At the SevenNet-l3i5 (machine-learned potential) level, CoNiCuAl (space group I-4m2, tetragonal) shows a bulk modulus B$_0$ of 196 GPa. At the PET-OMat-S+D3(BJ) (machine-learned potential) level, SnSSe (space group P3m1, trigonal) (cell parameters taken from GeSSe) shows a bulk modulus B$_0$ of 60 GPa. According to PET-OMat-S (machine-learned potential), Cu3Au-type Ni$_3$Pt has a bulk modulus B$_0$ of 207 GPa. According to PET-MAD-S 1.6+D3(BJ) (machine-learned potential), CuBiSbCl (space group P3m1, trigonal) has a bulk modulus B$_0$ of 34 GPa. According to DFT-PBE, Ga3PAs2 (space group P3m1) has a bulk modulus B$_0$ of 68 GPa. According to SevenNet-0 (machine-learned potential), Fe$_2$CoPt (space group Pmmm, orthorhombic) has a bulk modulus B$_0$ of 147 GPa. At the SevenNet-l3i5 (machine-learned potential) level, Cd$_4$Ga$_2$O$_7$ (space group P6$_3$/mmc, hexagonal) shows a bulk modulus B$_0$ of 122 GPa. According to PET-MAD-S 1.6 (machine-learned potential), B$_4$Al$_2$P$_5$As (space group Pmm2, orthorhombic) has a bulk modulus B$_0$ of 121 GPa. At the DFT-PBE level, Y2ScAlN4 (space group I4/mmm) shows a bulk modulus B$_0$ of 173 GPa. According to MACE-MPA-0 (machine-learned potential), MnPtNi$_6$ (space group P4/mmm, tetragonal) has a bulk modulus B$_0$ of 196 GPa. According to PET-OMat-S (machine-learned potential), In4PAsSb2 (space group R3m) has a bulk modulus B$_0$ of 42 GPa. At the SevenNet-l3i5 (machine-learned potential) level, Zn$_2$TaNb$_3$Ge$_4$Sb$_2$ (space group I4mm, tetragonal) shows a bulk modulus B$_0$ of 135 GPa.